{"formula": "In2GaP2As", "sg": "Imm2", "case": "(010) surface, 6.1 Å film", "xc": "LDA", "average nearest-neighbour interatomic distance [Å]": 2.432, "geometric slab thickness excluding atomic radii [Å]": 4.323, "shortest interatomic distance d_min [Å]": 2.376}
{"formula": "rutile VO2", "sg": "P42/mnm", "case": "(100) surface, 4.5 Å film", "xc": "PBEsol", "average nearest-neighbour interatomic distance [Å]": 1.788, "geometric slab thickness excluding atomic radii [Å]": 4.139, "shortest interatomic distance d_min [Å]": 1.785}
{"formula": "CdSiP2", "case": "(11-20) surface slab, approximately 8 Å thick, indexed in the ordered unit cell, with As on the outermost P sites", "xc": "PBEsol", "average nearest-neighbour interatomic distance [Å]": 2.298, "separation of the outermost nuclei along the surface normal [Å]": 7.435, "d_NN between a substituted site and the rest of the film [Å]": 2.260}
{"formula": "Ti2BC", "sg": "P21/m", "case": "(100) facet, 4.4 Å thick film", "xc": "PBEsol", "average nearest-neighbour interatomic distance [Å]": 2.005, "geometric slab thickness excluding atomic radii [Å]": 3.017, "shortest interatomic distance d_min [Å]": 1.744}
{"formula": "InLiO", "sg": "P4/mmm", "case": "(110) facet, 10.7 Å thick film", "xc": "PBE", "average nearest-neighbour interatomic distance [Å]": 2.113, "geometric slab thickness excluding atomic radii [Å]": 9.169, "shortest interatomic distance d_min [Å]": 1.967}
{"formula": "NbWGe2Si2", "sg": "C2/m", "case": "(100) facet, 12.2 Å thick film", "xc": "r2SCAN", "average nearest-neighbour interatomic distance [Å]": 2.601, "geometric slab thickness excluding atomic radii [Å]": 10.87, "shortest interatomic distance d_min [Å]": 2.490}
{"formula": "B1 MgSe", "case": "(001) facet, 8.2 Å thick film", "xc": "r2SCAN", "average nearest-neighbour interatomic distance [Å]": 2.674, "geometric slab thickness excluding atomic radii [Å]": 5.616, "shortest interatomic distance d_min [Å]": 2.612}
{"formula": "chalcopyrite CuInSe2", "sg": "I-42d", "case": "(110) surface, 10.2 Å film", "xc": "PBEsol", "average nearest-neighbour interatomic distance [Å]": 2.414, "geometric slab thickness excluding atomic radii [Å]": 8.711, "shortest interatomic distance d_min [Å]": 2.308}
{"formula": "ordered In0.25Al0.75", "sg": "P63/mmc", "case": "(0001) facet, 5.1 Å thick film", "xc": "PBE", "average nearest-neighbour interatomic distance [Å]": 2.913, "geometric slab thickness excluding atomic radii [Å]": 3.551, "shortest interatomic distance d_min [Å]": 2.875}
{"formula": "L12 AlFe3", "case": "(111) facet, 10.4 Å thick film", "xc": "PBEsol", "average nearest-neighbour interatomic distance [Å]": 2.485, "geometric slab thickness excluding atomic radii [Å]": 8.670, "shortest interatomic distance d_min [Å]": 2.456}
{"formula": "ordered Cd0.5Zn0.5S", "sg": "P63mc", "case": "(10-10) facet, 6.9 Å thick film", "xc": "PBE", "average nearest-neighbour interatomic distance [Å]": 2.339, "geometric slab thickness excluding atomic radii [Å]": 6.129, "shortest interatomic distance d_min [Å]": 2.281}
{"formula": "BaPtSi3", "sg": "I4mm", "case": "(100) facet, 8.8 Å thick film", "xc": "r2SCAN", "average nearest-neighbour interatomic distance [Å]": 2.608, "geometric slab thickness excluding atomic radii [Å]": 7.077, "shortest interatomic distance d_min [Å]": 2.354}